First-principles data

Calculations on the point defect $\mathrm{V_{S}}^{0}$ (3-fold site) in WS$_3$ (tungsten trisulfide) (space group Imma, #74) (32-atom cell) with GFN1-xTB (tight binding) yield a DOS near E$_F$ (about ±0.4 eV) of 0.478 states/eV per atom.
With DFT-r2SCAN, we obtain for a neutral N interstitial in CuGeAs (space group F-43m) (24-atom cell) a DOS near E$_F$ (about ±0.4 eV) of 0.296 states/eV per atom.